crystal & symmetry & functional & remark & ΔE_mix vs. C2 Cd2Si2P3As and C2 Cd2Ge2P3As [meV/atom] \\
\hline
ordered CdSi0.5Ge0.5P1.5As0.5 & P1 & WC & doubtful: it includes the strain energy of another functional's geometry & -0.112 \\